At the r2SCAN meta-GGA level, a (010)-oriented orthorhombic Rb2SrCl4 surface (Pbam) shows a surface energy of 0.24 J/m2.

At the r2SCAN meta-GGA level, a (021)-oriented orthorhombic Zr3Co surface (Cmcm) shows a surface energy of 1.85 J/m2.

According to r2SCAN meta-GGA, a (111)-oriented orthorhombic Zr2Ru5Si3 surface (Cmc2_1) has a surface energy of 2.39 J/m2.

At the r2SCAN meta-GGA level, a (110)-oriented cubic Ti6PtSb surface (Pm-3) shows a surface energy of 2.13 J/m2.

At the r2SCAN meta-GGA level, a (201)-oriented orthorhombic Sc2Pt surface (Pnma) shows a surface energy of 1.42 J/m2.

According to r2SCAN meta-GGA, the (001) surface of Fe4Pt (I4/m) has a surface energy of 2.37 J/m2.

According to r2SCAN+rVV10, a (001)-oriented orthorhombic VRe2O9 surface (Cmc2_1) (remark: may be polar) has a surface energy of 0.29 J/m2.

According to r2SCAN meta-GGA, a (121)-oriented orthorhombic perovskite neodymium scandium oxide surface has a surface energy of 1.34 J/m2.

According to r2SCAN meta-GGA, the (111) surface of Mn2Pt5Ga (Cmmm) has a surface energy of 1.91 J/m2.

At the r2SCAN meta-GGA level, the (100) surface of ZnBe3Te4 (P-43m) shows a surface energy of 0.62 J/m2.

According to r2SCAN meta-GGA, a (110)-oriented orthorhombic Al5Si surface (Cmmm) has a surface energy of 0.95 J/m2.

At the r2SCAN meta-GGA level, a (11-22)-oriented hexagonal NbCu2 surface (P6/mmm) shows a surface energy of 2.26 J/m2.